r2SCAN molecular dynamics run on initially bare cubic TaN(100), then modified (N replaced by 3 Cl: 5.2 per nm²), recoil ejection of Cl from the surface, outermost Cl atom with 4 Cl-Ta bonds to the surface, 5.059 eV recoil along the outward surface normal, 0.77 nm² cell, 0 K, single trajectory (remark: the fragment may still share charge with the slab where its flight was stopped) finished: atomic-sphere magnetic moment of the Cl at t = 10 fs = 0.00 μ_B, atomic-sphere magnetic moment of the Cl at t = 21.41 fs = 0.00 μ_B, atomic-sphere magnetic moment of the Cl at t = 34.43 fs = 0.00 μ_B, atomic-sphere magnetic moment of the Cl at t = 46.85 fs = 0.00 μ_B, atomic-sphere magnetic moment of the Cl at t = 63.48 fs = 0.00 μ_B, atomic-sphere magnetic moment of the Cl at t = 80.32 fs = 0.00 μ_B
r2SCAN molecular dynamics run on initially clean Cu(110) surface with Cl at a coverage of 5.6 × 10¹⁴ cm⁻², recoil ejection of Cl from the surface, outermost Cl atom with 2 Cl-Cu bonds to the surface, 4.052 eV recoil along the outward surface normal, 0.72 nm² cell, 0 K, single trajectory finished: atomic-sphere magnetic moment of the Cl at t = 13.05 fs = 0.00 μ_B, atomic-sphere magnetic moment of the Cl at t = 24.71 fs = 0.00 μ_B, atomic-sphere magnetic moment of the Cl at t = 42.17 fs = 0.00 μ_B, atomic-sphere magnetic moment of the Cl at t = 64.97 fs = 0.00 μ_B, atomic-sphere magnetic moment of the Cl at t = 87.19 fs = 0.41 μ_B
r2SCAN molecular dynamics run on GaN(0001) with 75% of a monolayer of Cl, counted per top Ga atom, recoil ejection of Cl from the surface, individual trajectory of chlorine recoiling perpendicularly outward from 0.24 Å below the slab's highest atom, initial kinetic energy 4.682 eV, 2 Cl–Ga bonds to the surface, 0 K, 1.05 nm² cell (remark: the fragment may still share charge with the slab where its flight was stopped) finished: atomic-sphere magnetic moment of the Cl at t = 10.36 fs = 0.00 μ_B, atomic-sphere magnetic moment of the Cl at t = 22.76 fs = 0.00 μ_B, atomic-sphere magnetic moment of the Cl at t = 37.51 fs = 0.00 μ_B, atomic-sphere magnetic moment of the Cl at t = 54.27 fs = 0.00 μ_B, atomic-sphere magnetic moment of the Cl at t = 71.11 fs = 0.26 μ_B, atomic-sphere magnetic moment of the Cl at t = 93.56 fs = 0.33 μ_B